First-principles data

Compound  Symmetry  Theory  Computed band gap [eV]
PtSnSe  No. 61  HSE06 with spin-orbit coupling  0.6